First-principles data

| formula | space group | case | functional | result |
|---|---|---|---|---|
| (100)-oriented Sr5Ge2P6 surface | #55 | top layer a half-occupied layer of Sr, then P | r²SCAN+rVV10 | Δz of surface Sr (positive away from the slab center) -0.22 angstrom |
| InSiSe3 | P-31m | (0001) surface, ending in 3 Se over Si | r²SCAN+rVV10 | Δz of surface Se (positive away from the slab center) 0.00 angstrom |
| (100)-oriented Sn2IF3 surface | #63 | top layer a half-occupied layer of Sn2IF3, then Sn2IF3 | DFT (r2SCAN) | Δz of surface I (positive away from the slab center) 0.10 angstrom; Δz of surface F (positive away from the slab center) 0.03 angstrom; Δz of surface Sn (positive away from the slab center) -0.27 angstrom |
| (111)-oriented L21 Ru2NbAl surface | - | top layer a half-occupied layer of Nb, then Ru | DFT (r2SCAN) | Δz of surface Nb (positive away from the slab center) -0.22 angstrom |